Computed values

At the HSE level, F-doped amorphous In-Zn-O (one F_O, In:Zn = 1:2) (averaged over 5 sites with the defect anion coordinated by 2 In and 1 Zn, EF at the CBM, referenced to ½F2 and ½O2) (remark: a learned potential made the glass; not checked against measurements; some sites trap no further electrons) shows a defect formation energy E^f[X^q] for q = +1 of -1.22 eV. According to HSE, V_O in amorphous In-Ga-Zn-O (In:Ga:Zn = 2:1:2 at. ratio) (4-site average, 2 In + 1 Zn around O, EF = E_CBM, chemical potential from ½O2) (remark: a learned potential made the glass; not checked against measurements) has a defect formation energy E^f[X^q] for q = +2 of 2.83 eV.